Simulation summary

Task: estimate the DFT (PBEsol) result for BaCaMo₂O₈ [I4̄].
Answer: excess enthalpy over a mechanical mixture of I41/a BaMoO₄ and I41/a CaMoO₄ 33.07 meV/atom and maximum zone-centre phonon frequency ω_max of the modelled cell 891.4 1/cm